Simulation summary

compound, symmetry, method, result
SrBi₂HfO₆, R3, DFT-r2SCAN, average volume of bismuth atoms by Bader partitioning 19.8 Å³; average volume of strontium atoms by Bader partitioning 16.7 Å³; average volume of hafnium atoms by Bader partitioning 10.7 Å³; average volume of oxygen atoms by Bader partitioning 15.1 Å³
Sc6CrS8, I4/mmm, DFT-r2SCAN, average volume of scandium atoms by Bader partitioning 10.5 Å³; average volume of chromium atoms by Bader partitioning 11.0 Å³; average volume of sulfur atoms by Bader partitioning 25.5 Å³
Pd₈SnSb₂, Cm, DFT-r2SCAN, average volume of palladium atoms by Bader partitioning 16.8 Å³; average volume of tin atoms by Bader partitioning 16.2 Å³; average volume of antimony atoms by Bader partitioning 17.5 Å³
RbAu₂P, Cmcm, r2SCAN+rVV10, average volume of rubidium atoms by Bader partitioning 27.4 Å³; average volume of gold atoms by Bader partitioning 32.3 Å³; average volume of phosphorus atoms by Bader partitioning 20.9 Å³
Y₂Ag₂Al, Immm, DFT-r2SCAN, average volume of yttrium atoms by Bader partitioning 17.8 Å³; average volume of silver atoms by Bader partitioning 28.3 Å³; average volume of aluminum atoms by Bader partitioning 21.5 Å³
FeRuPtAl, F-43m, DFT-r2SCAN, average volume of iron atoms by Bader partitioning 9.8 Å³; average volume of ruthenium atoms by Bader partitioning 18.3 Å³; average volume of platinum atoms by Bader partitioning 21.6 Å³; average volume of aluminum atoms by Bader partitioning 5.0 Å³
FeRh₂Ir, Cmmm, DFT-r2SCAN, average volume of iron atoms by Bader partitioning 10.1 Å³; average volume of rhodium atoms by Bader partitioning 14.3 Å³; average volume of iridium atoms by Bader partitioning 15.6 Å³
CaB3O4(OH)3·H2O, P21/c, DFT-r2SCAN, average volume of calcium atoms by Bader partitioning 11.9 Å³; average volume of hydrogen atoms by Bader partitioning 1.7 Å³; average volume of boron atoms by Bader partitioning 1.3 Å³; average volume of oxygen atoms by Bader partitioning 14.3 Å³
V₃Ru₅, Pbam, DFT-r2SCAN, average volume of vanadium atoms by Bader partitioning 8.9 Å³; average volume of ruthenium atoms by Bader partitioning 16.2 Å³
Hf2CoIrSb2, Pm, DFT-r2SCAN, average volume of hafnium atoms by Bader partitioning 14.4 Å³; average volume of cobalt atoms by Bader partitioning 16.1 Å³; average volume of iridium atoms by Bader partitioning 24.2 Å³; average volume of antimony atoms by Bader partitioning 24.2 Å³
Rb3Cd4F12, Im-3m, DFT-r2SCAN, average volume of rubidium atoms by Bader partitioning 24.4 Å³; average volume of cadmium atoms by Bader partitioning 13.6 Å³; average volume of fluorine atoms by Bader partitioning 15.5 Å³
K₄La₃AcSe₈, R3̄m, r2SCAN+rVV10, average volume of potassium atoms by Bader partitioning 21.9 Å³; average volume of lanthanum atoms by Bader partitioning 22.5 Å³; average volume of actinium atoms by Bader partitioning 25.7 Å³; average volume of selenium atoms by Bader partitioning 42.1 Å³
Ru₇IrO₁₆, Immm, DFT-r2SCAN, average volume of ruthenium atoms by Bader partitioning 10.7 Å³; average volume of iridium atoms by Bader partitioning 11.8 Å³; average volume of oxygen atoms by Bader partitioning 10.3 Å³
Na4SiS4, P-421c, DFT-r2SCAN, average volume of sodium atoms by Bader partitioning 10.1 Å³; average volume of silicon atoms by Bader partitioning 5.9 Å³; average volume of sulfur atoms by Bader partitioning 38.0 Å³
La8Zn2Si, C2/m, DFT-r2SCAN, average volume of lanthanum atoms by Bader partitioning 30.0 Å³; average volume of zinc atoms by Bader partitioning 31.5 Å³; average volume of silicon atoms by Bader partitioning 34.7 Å³
Pd₁₆Se₇, I4̄3m, DFT-r2SCAN, average volume of palladium atoms by Bader partitioning 16.8 Å³; average volume of selenium atoms by Bader partitioning 18.2 Å³
Hf₃Rh₄, R3̄, DFT-r2SCAN, average volume of hafnium atoms by Bader partitioning 12.8 Å³; average volume of rhodium atoms by Bader partitioning 19.5 Å³
Y3RuGa3Sn2, P-62m, DFT-r2SCAN, average volume of yttrium atoms by Bader partitioning 16.6 Å³; average volume of ruthenium atoms by Bader partitioning 23.1 Å³; average volume of gallium atoms by Bader partitioning 19.5 Å³; average volume of tin atoms by Bader partitioning 33.1 Å³
SrCa₂Rh₆P₆, Immm, DFT-r2SCAN, average volume of strontium atoms by Bader partitioning 17.4 Å³; average volume of calcium atoms by Bader partitioning 13.1 Å³; average volume of rhodium atoms by Bader partitioning 16.9 Å³; average volume of phosphorus atoms by Bader partitioning 18.0 Å³
V₅W₂Mo₄, C2/m, DFT-r2SCAN, average volume of vanadium atoms by Bader partitioning 11.6 Å³; average volume of tungsten atoms by Bader partitioning 17.4 Å³; average volume of molybdenum atoms by Bader partitioning 16.8 Å³
Ti₂TaV₂B₆, Cmmm, DFT-r2SCAN, average volume of titanium atoms by Bader partitioning 8.9 Å³; average volume of tantalum atoms by Bader partitioning 11.0 Å³; average volume of vanadium atoms by Bader partitioning 10.0 Å³; average volume of boron atoms by Bader partitioning 9.4 Å³
YPd₄Au₃O₁₂, Im3̄, DFT-r2SCAN, average volume of yttrium atoms by Bader partitioning 12.4 Å³; average volume of palladium atoms by Bader partitioning 11.7 Å³; average volume of gold atoms by Bader partitioning 16.1 Å³; average volume of oxygen atoms by Bader partitioning 10.1 Å³
C₁₃H₁₆N₂O₉, P2₁, r2SCAN+rVV10, average volume of carbon atoms by Bader partitioning 7.1 Å³; average volume of hydrogen atoms by Bader partitioning 4.9 Å³; average volume of oxygen atoms by Bader partitioning 16.1 Å³; average volume of nitrogen atoms by Bader partitioning 12.1 Å³
CsBeF3, Pnma, DFT-r2SCAN, average volume of cesium atoms by Bader partitioning 36.4 Å³; average volume of beryllium atoms by Bader partitioning 1.3 Å³; average volume of fluorine atoms by Bader partitioning 16.8 Å³